Compound; System; Theory; Remark; Result
one additional F atom incorporated in an amorphous Ta75Si25 matrix; before zero-point correction, for one supercell, atom in its lowest-energy position 2.09 Å, 2.17 Å, 2.21 Å and 2.22 Å from four nearby Ta atoms; r2SCAN; "not checked against measurements; a learned potential made the glass"; E_sol (most stable site, per atom, vs. F2 gas) -2.34 eV
one additional F atom incorporated in an amorphous Ti47N33O20 matrix; one simulation cell, preferred (lowest-energy) site, with Ti at 1.95 Å, Ti at 2.02 Å and O at 2.51 Å, ZPE neglected; PBEsol on rescaled r2SCAN geometries; "not checked against measurements; a site's energy may be too low, if the glass itself settled; a most stable site has a host atom moved to another place, and a lower one may have been missed; a learned potential made the glass"; E_sol (most stable site, per atom, vs. F2 gas) -4.54 eV
an extra H atom in amorphous Ru72B28; in one cell, at the most stable site, with nearby atoms Ru 1.80, Ru 1.91, Ru 1.98, Ru 2.07 Å away, without zero-point energy; RPBE on rescaled r2SCAN geometries; "the same calculation in r2SCAN missed its lab check on diffusion barriers; a learned potential made the glass"; E_sol (most stable site, per atom, vs. H2 gas) 0.07 eV
one additional Br atom incorporated in an amorphous TaN matrix; in one cell, at the most stable site, with nearby atoms Ta 2.67, Ta 2.70, N 2.74, Ta 2.88, Ta 2.88, N 2.94, Ta 3.02 Å away, without zero-point energy; r2SCAN; "not checked against measurements; a cell of the glass isn't fully settled; a most stable site has a host atom moved to another place, and a lower one may have been missed; a learned potential made the glass"; E_sol (most stable site, per atom, vs. Br2 gas) 1.03 eV